Computed values

1. CH3CH(CH3)OH* → CH3CH(CH3)O* + H* on EtCp-precovered Ir(111) (1.9 EtCp/nm²), lateral cell area: 1.61 nm²: optB88-vdW//rev-vdW-DF2 (remark: the same calculation in rev-vdW-DF2 missed its lab check on clean surfaces' barriers; any barrier to entering the layer is left out) energy of the transition state relative to the gas-phase reactant -0.27 eV
2. N2H4* → 2 NH2* on acac-precovered Rh(211) (1.7 acac/nm²), 1.78 nm² cell, acac: acetylacetonate: RPBE//rev-vdW-DF2 (remark: any barrier to entering the layer is left out) energy of the transition state relative to the gas-phase reactant -0.47 eV
3. bond-breaking step (CH3)3CNH2* → CH3C(CH2)(CH3)NH2* + H* on iodine-precovered molybdenum (110), 5.3 I nm⁻², lateral cell area: 1.12 nm²: optB88-vdW//rev-vdW-DF2 (remark: the same calculation in rev-vdW-DF2 missed its lab check on clean surfaces' barriers; any barrier to entering the layer is left out) energy of the transition state relative to the gas-phase reactant 0.27 eV
4. HCOOH(ads) → COOH(ads) + H(ads) on chd-precovered (1.3 nm⁻²) Ru(0001), 1.59 nm² cell, chd: 1,3-cyclohexadiene: rev-vdW-DF2 (remark: this method missed its lab check on clean surfaces' barriers; the search may have missed a lower arrangement of the layer; any barrier to entering the layer is left out) energy of the transition state relative to the gas-phase reactant -0.61 eV